Computed values

formula	functional	valence band lineup (film measured from the substrate) [eV]	conduction band lineup (film measured from the substrate) [eV]
α-CdP2 (100)/palmierite-type Ba3P2O8 (01-15) heterojunction	r2SCAN+rVV10 with HSE06 band edges	3.02	-1.92